Simulation summary

an intermediate in the gas-phase ligand-exchange reaction IrF6 + Al(N(CH3)2)3 → Ir(N(CH3)2)F5 + Al(N(CH3)2)2F (quartet, whose only reacting bonds are the old Al-N and the new Al-F) was studied in ωB97X-D3(BJ) (remark: spin-contaminated), where its spin density summed over the first reactant's atoms equals 1.99.

Within ωB97X-D3(BJ), the transition state of the gas-phase abstraction Ti(N(CH3)2)2Cl2 + SiCl3 → Ti(N(CH3)2)2Cl + SiCl4 (doublet path) is found to have a spin density summed over the first reactant's atoms of 0.77.